Simulation summary

hafnium zirconium oxide HfZrO4 in I4_1/amd, (110) slab, 7.1 Å thick film
functional: DFT-PBEsol
surface energy: 1.3 J/m²

La4BBrCl4 in C2/m, (010) surface, 8.2 Å film
functional: DFT-PBEsol
surface energy: 0.6 J/m²

intermetallic LaCu2GaSn(100) surface in P4/nmm, 8.7 Å thick film
functional: r²SCAN+SOC
remark: doubtful: the cells may differ in a second way, such as a distortion that only some of them made, so their differences needn't come from the stated change
surface energy: 1.2 J/m²

Zr3NbC2N2(11-20) surface in R-3m, 4.8 Å thick film
functional: BEEF-vdW
remark: doubtful: it includes the strain energy of another functional's geometry
surface energy: 3.1 J/m²